DFT results

* La4Zn2In (space group R-3m), neutral O interstitial, 28-atom cell: vdW-DF2 density of states within about 0.4 eV of the Fermi level 0.995 states/eV per atom
* Ga<sub>9</sub>ScY<sub>2</sub> (space group P4/mmm, #123), neutral Ga-site vacancy (V<sub>Ga</sub>) (site 1 of 4), 24-atom cell: EV93 density of states within about 0.4 eV of the Fermi level 0.376 states/eV per atom
* Ca<sub>2</sub>PdPt<sub>3</sub>Zn<sub>4</sub> (space group P-4m2, #115): PBEsol density of states within about 0.4 eV of the Fermi level 0.322 states/eV per atom
* BaPtSi<sub>3</sub> (space group I4mm, #107), Au on the Pt site (Au<sub>Pt</sub>), 1 in 5: r²SCAN+rVV10 density of states within about 0.4 eV of the Fermi level 0.304 states/eV per atom
* Ag<sub>3</sub>Pt<sub>3</sub>Te<sub>8</sub> (space group R-3m, #166): HSE06 density of states within about 0.4 eV of the Fermi level 0.403 states/eV per atom
* Cu<sub>3</sub>MgSr<sub>3</sub> (space group P2<sub>1</sub>/m, #11), neutral Sr-site vacancy (V<sub>Sr</sub>) (6-fold site), 28-atom cell: PBEsol density of states within about 0.4 eV of the Fermi level 0.568 states/eV per atom
* Rb2NaMgF6 (space group I4/mmm), Cs substituting for Rb, 1 in 6: PBEsol density of states within about 0.4 eV of the Fermi level 1.437 states/eV per atom
* CoPtTiW (space group Pmmm, #47), Sc on the Ti site (Sc<sub>Ti</sub>), 1 in 8: HSE06 density of states within about 0.4 eV of the Fermi level 0.636 states/eV per atom
* Mo2CoAl9 (space group P1), neutral Co-on-Al antisite (site 1 of 5), 36-atom cell: HSE06 density of states within about 0.4 eV of the Fermi level 0.223 states/eV per atom, spin polarisation near the Fermi level 8.86 %, net spin moment of the cell 10.59 μB, largest spin moment on one atom 2.096 μB
* BaIn<sub>2</sub>La<sub>3</sub> (space group Pmc2<sub>1</sub>, #26), Sn on the In site (Sn<sub>In</sub>) (10-fold site), 1 in 8: r2SCAN density of states within about 0.4 eV of the Fermi level 0.954 states/eV per atom
* ZrNiSi (space group Imm2), neutral Zr interstitial, 24-atom cell: PBEsol density of states within about 0.4 eV of the Fermi level 0.542 states/eV per atom
* Ba4PdCuZn2 (space group P-6m2), Au substituting for Pd, 1 in 4: r²SCAN+SOC density of states within about 0.4 eV of the Fermi level 0.839 states/eV per atom
* ordered Ge<sub>0.75</sub>Si<sub>0.25</sub>C (space group Pm, #6): HSE06 density of states within about 0.4 eV of the Fermi level 0.183 states/eV per atom
* Mn<sub>2</sub>Nb (space group P6<sub>3</sub>/mmc, #194), neutral Mn-site vacancy (V<sub>Mn</sub>) (site 2 of 2), 36-atom cell: PBEsol density of states within about 0.4 eV of the Fermi level 1.406 states/eV per atom
* Al<sub>3</sub>CoNiPtZr<sub>3</sub> (space group P3, #143), neutral Co self-interstitial (Co<sub>i</sub>), 27-atom cell: HSE06 (remark: doubtful: the average over energy may be far from the value at the Fermi level itself, and can even change the other way) density of states within about 0.4 eV of the Fermi level 0.338 states/eV per atom
* AuIn<sub>8</sub>La<sub>2</sub> (space group P4/mmm, #123): r2SCAN density of states within about 0.4 eV of the Fermi level 0.416 states/eV per atom
* BaMn<sub>3</sub>O<sub>6</sub> (space group C2/m, #12), C on the O site (C<sub>O</sub>) (site 6 of 7), 1 in 24: PBEsol (remark: not the ground state) density of states within about 0.4 eV of the Fermi level 0.342 states/eV per atom, spin polarisation near the Fermi level -9.48 %, net spin moment of the cell 39.71 μB, largest spin moment on one atom 3.058 μB
* CuMg<sub>2</sub>Pt<sub>5</sub> (space group I4/mmm, #139): r2SCAN density of states within about 0.4 eV of the Fermi level 0.562 states/eV per atom
* Au<sub>2</sub>CoInPd (space group P3m1, #156), neutral In-site vacancy (V<sub>In</sub>), 30-atom cell: r2SCAN density of states within about 0.4 eV of the Fermi level 0.455 states/eV per atom, net spin moment of the cell 0.081 μB, largest spin moment on one atom 2.155 μB, spin polarisation near the Fermi level -0.47 %
* CaHf2Ir2 (space group Fmmm): MS2 density of states within about 0.4 eV of the Fermi level 0.592 states/eV per atom
* Hf3Ta2NbC6 (space group P-3m1), Ti substituting for Hf (site 2 of 2), 1 in 9: r²SCAN+SOC density of states within about 0.4 eV of the Fermi level 0.268 states/eV per atom
* Nb<sub>2</sub>Pd<sub>9</sub>Pt (space group P4/mmm, #123): PBEsol density of states within about 0.4 eV of the Fermi level 0.514 states/eV per atom
* Bi<sub>3</sub>In<sub>3</sub>S<sub>7</sub>Se (space group Cm, #8): r2SCAN density of states within about 0.4 eV of the Fermi level 0.231 states/eV per atom, energy of mixing from In3Bi3Se8 and In3Bi3S8 in the R-3m structure 1.863 meV/atom
* GeNbTi (space group P4/nmm, #129), Mn on the Ti site (Mn<sub>Ti</sub>), 1 in 8: r2SCAN density of states within about 0.4 eV of the Fermi level 0.632 states/eV per atom
* AsPd<sub>2</sub>Sc<sub>5</sub> (space group Fmmm, #69), neutral Sc self-interstitial (Sc<sub>i</sub>), 32-atom cell: HSE06 density of states within about 0.4 eV of the Fermi level 0.574 states/eV per atom
* Ge<sub>2</sub>Ru<sub>3</sub>Sc<sub>3</sub>Si (space group P-62m, #189), neutral Sc on the Ru site (Sc<sub>Ru</sub>), 27-atom cell: rev-vdW-DF2 density of states within about 0.4 eV of the Fermi level 0.427 states/eV per atom
* Si3C (space group P-3m1): HSE06 density of states within about 0.4 eV of the Fermi level 0.116 states/eV per atom
* Mn5Si3-type Si<sub>3</sub>Zr<sub>5</sub> (space group P6<sub>3</sub>/mcm, #193), Fe on the Zr site (Fe<sub>Zr</sub>) (8-fold site), 1 in 20: PBEsol density of states within about 0.4 eV of the Fermi level 0.580 states/eV per atom, spin polarisation near the Fermi level 1.94 %, net spin moment of the cell 2.238 μB, largest spin moment on one atom 1.990 μB
* AuFe<sub>3</sub>O (space group Cmcm, #63), S on the O site (S<sub>O</sub>), 1 in 6: LDA density of states within about 0.4 eV of the Fermi level 0.803 states/eV per atom, spin polarisation near the Fermi level -52.95 %, net spin moment of the cell 52.1 μB, largest spin moment on one atom 2.953 μB
* CrN<sub>5</sub>Ti<sub>2</sub>Zr<sub>2</sub> (space group R3m, #160): SCAN+rVV10 density of states within about 0.4 eV of the Fermi level 0.325 states/eV per atom, spin polarisation near the Fermi level -9.11 %, largest spin moment on one atom 2.580 μB
* Hf3TaN4 (space group Pmm2): HSE06 density of states within about 0.4 eV of the Fermi level 0.263 states/eV per atom
* AlIrV<sub>6</sub> (space group Pm-3, #200): LAK density of states within about 0.4 eV of the Fermi level 0.828 states/eV per atom